Calculated properties

crystal	system	theory	remark	result
O vacancy near the interface of amorphous HfO2 on single-layer WS2	1.1 Å into the amorphous HfO2 from interface 1, total charge +2, reaction: H in the O vacancy + H on a nearby anion → the vacancy + H2	r2SCAN+rVV10 + transition-state theory with a kT/h prefactor	one path at one site in one model; may include a change elsewhere in the stack; the reactants have a lower arrangement; not checked against measurements	log10 kf (kf in s⁻¹, ZPE-corrected) at 125 °C 1.1; log10 kf (kf in s⁻¹, ZPE-corrected) at 400 °C 6.1
a Si dangling bond (backed by three O) near the interface of SiO2 on the polar faces of 4H-SiC	4.6 Å into the amorphous SiO2 from interface 1, the Si face, (0001), of 4H-SiC against SiO2, total charge 0, reaction: Si-H + H2O → Si-OH + H2	HISS + transition-state theory with a kT/h prefactor	one path at one site in one model; not checked against measurements	log10 kf (kf in s⁻¹, ZPE-corrected) at 125 °C -10.8; log10 kf (kf in s⁻¹, ZPE-corrected) at 400 °C -0.9; log10(k_rev/s⁻¹) with zero-point energy correction at 125 °C -22.7; log10(k_rev/s⁻¹) with zero-point energy correction at 400 °C -7.9
O3≡Si• dangling bond near the SiO2/Si0.75Ge0.25(110) interface, with the Si0.75Ge0.25 pseudomorphically strained to Si	4.3 Å into the amorphous SiO2 from interface 2, total charge +1, reaction: Si-H + H on an anion → bare Si + H2	HISS + transition-state theory with a kT/h prefactor	one path at one site in one model; the same calculation in HSE06 missed its lab check	log10 kf (kf in s⁻¹, ZPE-corrected) at 125 °C 1.4; log10 kf (kf in s⁻¹, ZPE-corrected) at 400 °C 6.3; log10(k_rev/s⁻¹) with zero-point energy correction at 125 °C 9.8; log10(k_rev/s⁻¹) with zero-point energy correction at 400 °C 11.3
Si4O5N2 on Si(001)	Si dangling bond (backed by three Si, a model of the Pb1 centre) near the interface, 1.0 Å into the Si from interface 2, total charge -1, reaction: Si-H → bare Si + H in a nearby bond	r2SCAN + transition-state theory with a kT/h prefactor	one path at one site in one model; a carrier stays in the bands, so the reacting atoms have another charge; the same calculation in HSE06 missed its lab check	log10 kf (kf in s⁻¹, ZPE-corrected) at 125 °C -16.8; log10 kf (kf in s⁻¹, ZPE-corrected) at 400 °C -4.4